Calculated properties

Crystal & System & Functional & Remark & Result \\
\hline
Bi_S defect in a free-standing 1T-HfS2 monolayer & - & DFT-HSE06 & not checked against measurements & E_f (q = 0) vs. solid Bi and α-S 3.68 eV \\
(Sc, F) co-substituted perovskite SrTiO3 (1 Sc on Ti sites and 1 F on O sites per 8 formula units) & lowest-energy arrangement identified, zero stress, space group Cm (No. 8) & HSE06 on r2SCAN+rVV10 geometries & not checked against measurements & calculated energy band gap 3.46 eV \\
a-HfO2 (6.7 OH/nm²) & reaction C3H9OSi* + H2O → C3H10OSi + OH* at a full inhibitor layer of hexamethyldisilazane (bound by SiMe3(NHSiMe3) + H* → SiC3H9* + SiC3H11N; 2.5 per nm²), surface cell area 1.19 nm², p = 10 Pa & transition-state theory on HSE06-D3(BJ)//r2SCAN+rVV10 & r2SCAN+rVV10 missed its lab check on layers' densities and losses; one patch of a glass that a learned potential made & log₁₀ of the net reaction rate per surface site (s⁻¹) at 150 °C, side reactions ignored -1.7; log₁₀ of the net reaction rate per surface site (s⁻¹) at 250 °C, side reactions ignored -1.3; log₁₀ of the net reaction rate per surface site (s⁻¹) at 350 °C, side reactions ignored -1.0; log₁₀ of the net reaction rate per surface site (s⁻¹) at 450 °C, side reactions ignored -0.8 \\
Ni–Hf pair (neutral atoms, isolated) & zero of energy at infinitely separated atoms, lowest electronic state obtained & scalar-relativistic r2SCAN & not checked against measurements; lacks spin-orbit coupling, which matters here & interaction energy ΔE_int at 1.6 Å 2.395 eV; interaction energy ΔE_int at 1.8 Å -1.555 eV; interaction energy ΔE_int at 2 Å -2.805 eV \\